Computed values

Q: What does Tersoff (force field) give for ordered Ge0.25Si0.75 (P-6m2)?
A: The V/N is 20.6 Å³ per atom.

Q: What does HSEsol give for Sn2Si3C4Ge (R3m) (P = 6 GPa)?
A: The V/N is 13.6 Å³ per atom.

Task: estimate the r2SCAN result for Pt2CuAl6 (P-3m1).
Answer: V/N 16.7 Å³ per atom

Q: What does PBEsol give for Mg3CdSSeTe2 (Cm)?
A: The V/N is 28.9 Å³ per atom.